Simulation summary

r2SCAN+rVV10 gives tetragonal CuInS₂(110) on a tetragonal ZnGeP₂(110) substrate a reversible work per unit area to separate the interface into two free surfaces of 1.67 J m-2, a smallest atom-to-atom distance between the two slabs of 2.23 angstrom and an interfacial dipole step Δ_dip of -0.10 eV. r2SCAN with HSE06 band edges gives ErPt₃ on top of Ga₂AsP(110) (remark: this method failed its lab check; 4f levels left out) an n-type SBH of 1.35 eV and a p-type SBH of 0.46 eV. r2SCAN+rVV10 with HSE06 band edges gives a monoclinic Ni₃Sn₄(001) contact to tetragonal PbClF(001) (remark: this method failed a lab check: a barrier's change between two metals on one substrate) a p-type SBH of 2.89 eV. r²SCAN predicts that interfacial N occupying the Si site in the C54-TiSi₂(311)/Si(111) contact (1.3·10¹⁴ at./cm²) (remark: another sort of site lies lower; the contact is strongly strained; an idealized interface; this method failed its lab check) has a relative energy when substituting for Si in the bulk-like region of Si (main interface site = 0) of 2.16 eV, an energy of an interstitial in Si away from the interface, relative to the main interface site of 1.97 eV, an E(Si site, 6th atomic layer of Si) − E(main interface site) of 2.09 eV, an energy difference ΔE (substitutional site in the 3rd Si atomic plane minus main interfacial site) of 1.57 eV, an E_rel (substitutional, Si atomic layer 2, main interface site = 0) of 0.19 eV and a ΔE vs. main interface site (Si site, atomic layer 1 of Si) of 0.80 eV. r²SCAN predicts that Al₂O₃ with a crystalline Mo₃TiC₄ overlayer, with 7 interfacial O atoms per nm² (remark: a learned potential made the glass; this method failed its lab check) has an effective work function of 4.689 eV. r²SCAN gives Ni₃Si on top of InAlAs₂(110) an interface energy of 1.07 J m-2. r2SCAN+rVV10 predicts that W(110) on NbN(110) (rock salt structure) has an interlayer distance at the interface of 1.87 angstrom. r2SCAN with dielectric-dependent hybrid r2SCAN band edges predicts that the SiO₂/4H-SiC(0001) interface (remark: a learned potential made the glass; this method missed its lab check) has a valence band offset (hole barrier) of 3.58 eV and an internal photoemission barrier of 6.08 eV. Measurements on the interface of SiO2 with SiC (4H) find a valence band offset of 2.9 eV (SiC's edge is the higher, (0001) face, internal photoemission). r2SCAN+rVV10 with HSE06 band edges predicts that monoclinic Cu₂SiS₃(010) on top of rhombohedral RbHoO₂(101̄4) (remark: 4f levels left out) has a valence band offset of Cu₂SiS₃ with respect to RbHoO₂ of 1.30 eV and a conduction band offset of Cu₂SiS₃ with respect to RbHoO₂ of -1.25 eV. r2SCAN+rVV10 gives tetragonal Pt₂Si(101) on a rhombohedral Ti₅Al₂C₃(0001) substrate a work per unit area to separate the interface into two free surfaces of 4.32 J m-2, a shortest nearest-neighbour distance across the interface of 2.46 angstrom and a contact potential difference of 0.23 eV. r2SCAN+rVV10 with HSE06 band edges predicts that a face-centered cubic Th(100) contact to hexagonal ZnS(101̄0) [4H polytype] (remark: this method failed a lab check: a barrier's change between two metals on one substrate) has an n-type SBH of 0.80 eV and a p-type SBH of 2.64 eV. r²SCAN predicts that HfO₂ with a largely disordered HfPt overlayer, with 7 interfacial O atoms per nm² (remark: a learned potential made the glass; this method failed its lab check) has an effective work function of 3.968 eV. r²SCAN gives Ca5Si3 on Si(001), with segregated C an interface energy of 0.56 J m-2. r²SCAN predicts that CaSi on top of BeTe(110) has an interface energy of -1.17 J m-2. r2SCAN+rVV10 gives Al(001) on ReB2(11−20) (rhenium diboride structure) a reversible work per unit area to separate the interface into two free surfaces of 3.92 J m-2, a min(W_sep, 2γ_metal) of 2.39 J m-2, a θc of 0 ° and an interlayer distance at the interface of 1.69 angstrom. r²SCAN predicts that P in place of Si at the interface of Al(001) on Si(001) (0.42×10¹⁴ per cm²) (remark: an idealized interface; this method failed its lab check) has a dopant-induced shift of the electron Schottky barrier of -0.02 eV.